Relaxed structures from a DFT study of the aqueous oxidation of the Al-N bond of AlCl2(H2O)-NH2 (a cluster model of AlN) by Br2; 3 further explicit waters, multistep oxidation

They can include metastable forms and fragments. Learned potentials proposed many of the starting structures.

The reactants' complex (1 Al, 2 Br, 2 Cl, 10 H, 1 N and 4 O atoms, singlet), relaxed in B3LYP-D4 in a continuum of water:
20
pbc="F F F"
O 0.563 0.949 0.38
Al -0.642 0.786 -0.904
Cl -0.023 0.044 -2.909
Cl -2.824 1.118 -0.625
N -0.422 2.709 -1.516
Br -1.658 -1.312 2.343
Br -2.276 -1.61 4.603
O -0.928 -1.077 -0.27
O 2.225 -0.832 1.464
O 1.096 -2.658 -0.144
H -0.126 -1.717 -0.288
H 1.003 1.805 0.464
H 0.54 2.924 -1.798
H -0.668 3.383 -0.783
H -1.659 -1.543 -0.709
H 1.585 -0.146 1.117
H 1.988 -0.96 2.395
H -1.014 2.932 -2.321
H 1.637 -2.09 0.47
H 1.603 -2.707 -0.969

The products' complex (1 Al, 2 Br, 2 Cl, 10 H, 1 N and 4 O atoms, singlet), relaxed in B3LYP-D4 in a continuum of water:
20
pbc="F F F"
O 0.419 2.078 -0.485
Al 1.913 1.227 -0.175
Cl 2.755 1.638 1.767
Cl 3.368 1.525 -1.738
N -1.921 1.201 0.29
Br -2.506 -2.003 0.08
Br -2.003 1.55 2.158
O 1.456 -0.52 -0.179
O -0.042 -1.43 -2.068
O 0.292 -1.62 1.834
H 0.419 3.043 -0.572
H -0.948 1.543 -0.074
H -2.07 0.164 0.149
H -2.679 1.718 -0.176
H 1.054 -0.954 0.654
H 0.921 -0.884 -0.97
H 0.289 -2.241 -2.486
H -0.834 -1.708 -1.552
H 0.693 -2.461 2.107
H -0.576 -1.864 1.436

An intermediate (1 Al, 2 Br, 2 Cl, 10 H, 1 N and 4 O atoms, singlet), relaxed in B3LYP-D4 in a continuum of water:
20
pbc="F F F"
O 0.927 -0.915 0.349
Al -0.935 -0.529 0.744
Cl -2.994 0.193 1.387
Cl -1.24 -2.747 1.207
N -1.541 -0.809 -1.163
Br 1.864 1.048 -4.152
Br -0.309 -0.148 -2.595
O -0.289 -0.132 2.573
O 2.04 1.228 -0.766
O -0.462 1.323 0.273
H 1.2 -1.811 0.094
H 1.525 -0.251 -0.093
H -1.697 -1.801 -1.368
H -2.436 -0.339 -1.339
H -0.913 -0.24 3.311
H 0.551 -0.535 2.851
H 2.825 1.669 -0.407
H 2.125 1.259 -1.747
H -0.681 2.009 0.923
H 0.44 1.528 -0.084

An intermediate (1 Al, 2 Br, 2 Cl, 10 H, 1 N and 4 O atoms, singlet), relaxed in B3LYP-D4 in a continuum of water:
20
pbc="F F F"
O -1.149 0.14 -0.89
Al -0.015 -1.04 0.22
Cl 1.53 -2.346 1.245
Cl -1.84 -2.362 0.573
N 0.217 -2.149 -1.522
Br 1.736 -1.91 -2.674
Br 0.342 2.936 -1.543
O -0.46 2.593 1.659
O -0.391 0 1.784
O 1.377 0.197 -0.247
H -0.846 1.05 -1.149
H -2.084 0.213 -0.632
H -0.597 -2.015 -2.134
H 0.231 -3.147 -1.282
H 0.208 3.001 2.233
H -0.202 2.847 0.745
H -1.138 -0.283 2.335
H -0.41 1.015 1.738
H 1.24 1.101 -0.636
H 2.249 0.158 0.176

The products' complex (1 Al, 2 Br, 2 Cl, 10 H, 1 N and 4 O atoms, singlet), relaxed in B3LYP-D4 in a continuum of water:
20
pbc="F F F"
O -0.955 1.361 0.172
Al 0.843 0.857 0.572
Cl 0.801 1.559 2.727
Cl 1.63 2.783 -0.356
N -2.578 -0.447 -0.851
Br -0.247 -2.948 -1.283
Br -3.762 -1.126 0.485
O 0.09 -0.857 1.159
O 2.643 0.121 0.907
O 1.06 -0.015 -1.178
H -1.069 2.204 -0.296
H -2.03 -1.267 -1.165
H -3.178 -0.16 -1.633
H -1.606 0.677 -0.248
H -0.012 -1.624 0.536
H 0.388 -1.213 2.012
H 3.23 -0.031 0.146
H 3.182 0.523 1.61
H 0.875 0.525 -1.964
H 0.695 -0.924 -1.353
